Simulation summary

crystal & symmetry & theory & formation energy per atom [eV atom⁻¹] \\
\hline
nickel cadmium indium sulfide Ni3CdInS2 & R-3m, #166 & r2SCANh & -0.49 \\
tantalum iridium antimonide TaIr4Sb & I4/mmm, #139 & r2SCAN & -0.44 \\